Calculated properties

Formula, Symmetry, Case, Theory, Remark, Result
KYIn2Br6, R3, "neutral Y-on-In antisite (site 2 of 2), 30-atom cell", LDA, "doubtful: the moment doesn't fit the electron count, so bands are partly filled on this k-mesh", total magnetization of the cell 1.72 μ_B; highest spin moment of any atom 0.278 μ_B
trigonal RuAgKF6, #149, "neutral native K interstitial (K_i), simulation box of 27 atoms", r2SCAN, -, total magnetization of the cell 5 μ_B; highest spin moment of any atom 1.137 μ_B
scheelite-type MoCaO4, -, "Co-on-Ca substitution (CoCa), x_Co = 10%", r2SCAN, -, total magnetization of the cell 3 μ_B; highest spin moment of any atom 2.679 μ_B
monoclinic ZrHf3S5Te3, #6, "I-on-Te substitution (ITe) (next to 2 Hf and 1 Zr), substitution level 1/6", vdW-DF2, doubtful, total magnetization of the cell 0.009 μ_B; highest spin moment of any atom 0.002 μ_B
GaAl5P6, R3, "Ni substituting for Al (site 2 of 3), 1 in 20", PBEsol+SOC, "doubtful: the moment doesn't fit the electron count, so bands are partly filled on this k-mesh", total magnetization of the cell 2.6 μ_B; highest spin moment of any atom 1.047 μ_B; magnitude of the largest atomic orbital magnetic moment 0.088 μ_B
trigonal Zn7HgS4Te4, #156, "P-on-Te substitution (PTe) (site 4 of 4), substitution level 1/12", MS-B86bl, doubtful, total magnetization of the cell 0.311 μ_B; highest spin moment of any atom 0.051 μ_B
rhombohedral InK3Cl6, #148, "neutral K vacancy (VK) (site 2 of 2), simulation box of 30 atoms", TASK, -, total magnetization of the cell 1 μ_B; highest spin moment of any atom 0.120 μ_B
γ-K2CO3, -, "neutral K vacancy (VK) (12-fold site), simulation box of 24 atoms", r2SCAN, -, total magnetization of the cell 1 μ_B; highest spin moment of any atom 0.092 μ_B
ilmenite-type MgGeO3, R-3, "P substituting for Mg, 1 in 8", LDA, -, total magnetization of the cell 0.983 μ_B; highest spin moment of any atom 0.341 μ_B
cubic Ga2CoIr, #225, "neutral H interstitial (H_i), simulation box of 32 atoms", r2SCAN, doubtful, total magnetization of the cell 7.767 μ_B
hexagonal SiGe, #186, "Mn-on-Si substitution (MnSi) (site 1 of 3), substitution level 1/18", WC, "doubtful: the moment doesn't fit the electron count, so bands are partly filled on this k-mesh", total magnetization of the cell 3.444 μ_B; highest spin moment of any atom 3.297 μ_B
B-Nb2O5, #15, "Lu-on-Nb substitution (LuNb), substitution level 1/8", SCAN, -, total magnetization of the cell 2 μ_B; highest spin moment of any atom 0.657 μ_B
orthorhombic HfCuKS3, #63, "neutral Cu vacancy (VCu), simulation box of 36 atoms", AM05, doubtful, total magnetization of the cell 0.000 μ_B; highest spin moment of any atom 0.000 μ_B
Sc2ZnO4, R3m, "Ti substituting for Sc (4-fold site), 1 in 8", HSE06, -, total magnetization of the cell 1 μ_B; highest spin moment of any atom 0.871 μ_B
tetragonal Al2MgGeN4, #121, "neutral Al vacancy (VAl), simulation box of 40 atoms", PBEsol+SOC, -, total magnetization of the cell 3 μ_B; highest spin moment of any atom 0.417 μ_B; magnitude of the largest atomic orbital magnetic moment 0.000 μ_B
rhombohedral NiO, #166, "Si-on-O substitution (SiO), substitution level 1/32", r2SCAN, -, total magnetization of the cell 0.000 μ_B; highest spin moment of any atom 1.600 μ_B
monoclinic Ga2In5As3Sb4, #8, "neutral antisite Sb on the In sublattice (SbIn) (site 5 of 5), simulation box of 42 atoms", PBE0, doubtful, total magnetization of the cell 0.000 μ_B
tetragonal KSb4F13, #82, "neutral Sb vacancy (VSb), simulation box of 36 atoms", PBEsol, -, total magnetization of the cell 1 μ_B; highest spin moment of any atom 0.174 μ_B
rhombohedral TaCr3Ag2S8, #166, "neutral antisite Cr on the Ag sublattice (CrAg), simulation box of 28 atoms", r2SCAN, -, total magnetization of the cell 22.98 μ_B; highest spin moment of any atom 3.603 μ_B
orthorhombic Zn5Mg2O7, #44, "neutral Zn vacancy (VZn) (site 3 of 3), simulation box of 28 atoms", MS-PBEl, -, total magnetization of the cell 2 μ_B; highest spin moment of any atom 0.342 μ_B
tetragonal Sc2Ba2O5, #123, "Ti-on-Sc substitution (TiSc), substitution level 1/8", optB88-vdW+U, doubtful, total magnetization of the cell 0.178 μ_B; highest spin moment of any atom 0.018 μ_B
Ba6S5Te, C2/m, "P substituting for Te, 1 in 4", r2SCAN+D3(BJ)-ATM, -, total magnetization of the cell 1 μ_B; highest spin moment of any atom 0.714 μ_B
BaCa2As2O8, R-3, "neutral Ca vacancy, 26-atom cell", SCAN+rVV10, -, total magnetization of the cell 2 μ_B; highest spin moment of any atom 0.307 μ_B
AlScO3 perovskite, #62, "Co-on-Sc substitution (CoSc), substitution level 1/8", PBEsol, -, total magnetization of the cell 4 μ_B; highest spin moment of any atom 2.795 μ_B
thortveitite (Sc2Si2O7), -, "K-on-Sc substitution (KSc), substitution level 1/6", PBEsol, -, total magnetization of the cell 1.999 μ_B; highest spin moment of any atom 0.226 μ_B
ullmannite-type IrSbS, -, "F-on-S substitution (FS), substitution level 1/8", PBEsol, "doubtful: the moment doesn't fit the electron count, so bands are partly filled on this k-mesh", total magnetization of the cell 0.546 μ_B; highest spin moment of any atom 0.083 μ_B
orthorhombic InLaO3, #62, "Re-on-In substitution (ReIn), x_Re = 25%", WC, -, total magnetization of the cell 2 μ_B; highest spin moment of any atom 1.429 μ_B
orthorhombic V2O5, #43, "neutral H interstitial (H_i), simulation box of 28 atoms", WC, -, total magnetization of the cell 1 μ_B; highest spin moment of any atom 0.639 μ_B
triclinic CuN3C3H4Cl, #2, "neutral native Cu interstitial (Cu_i), simulation box of 24 atoms", rVV10, -, total magnetization of the cell 1 μ_B; highest spin moment of any atom 0.174 μ_B
Ca2LaNbO6, Pc, "Mo substituting for Nb, 1 in 4", r2SCAN+D3(BJ), -, total magnetization of the cell 1 μ_B; highest spin moment of any atom 0.573 μ_B
tetragonal InTe, -, "P-on-Te substitution (PTe), substitution level 1/16", TM, doubtful, total magnetization of the cell 0.253 μ_B; highest spin moment of any atom 0.027 μ_B
zircon VGdO4, -, "Hf-on-Gd substitution (Hf_Gd), substitution level 1/6", r2SCAN, -, total magnetization of the cell 36 μ_B; highest spin moment of any atom 6.938 μ_B